At the LAK on r2SCAN geometries level, an O atom (neighbours Ga at 1.83 Å (which has 4 O), Ga at 1.88 Å (4 O), Zn at 1.97 Å (4 O); 2.42 Å from the defect) at interstitial H (charge 0; as H on metal; nearest metals Zn at 1.7 Å, Zn at 2.7 Å, Zn at 2.8 Å, Ga at 2.9 Å and Zn at 3.0 Å) in amorphous form of InGaZnO4 (remark: a learned potential made the glass; this form is never the stable one in HSE06) shows a ¹⁷O isotropic hyperfine coupling constant of -72.0 MHz, a smallest-magnitude principal value of the ¹⁷O hyperfine tensor of -57.0 MHz, an intermediate-magnitude principal value of the ¹⁷O hyperfine tensor of -58.0 MHz and a largest-magnitude principal value of the ¹⁷O hyperfine tensor of -102 MHz.
According to HSE06 on r2SCAN geometries, an O atom (neighbours Ga at 1.81 Å (which has 4 O), Zn at 1.95 Å (4 O), In at 2.06 Å (4 O); 2.77 Å from the defect) at an O vacancy holding one H (charge 0; as H on metal; the missing O was bonded to 2 Ga and 1 Zn; nearest metals In at 1.9 Å, Zn at 2.2 Å, Ga at 2.7 Å, In at 3.0 Å and Ga at 3.1 Å) in amorphous In-Ga-Zn oxide (In:Ga:Zn = 1:1:2) (remark: not checked against measurements; a learned potential made the glass; it may ionize in a larger cell; this form is never the stable one in HSE06) has a ¹⁷O isotropic hyperfine coupling constant of -70.4 MHz, a smallest-magnitude principal value of the ¹⁷O hyperfine tensor of -56.1 MHz, an intermediate-magnitude principal value of the ¹⁷O hyperfine tensor of -56.4 MHz and a largest-magnitude principal value of the ¹⁷O hyperfine tensor of -98.8 MHz.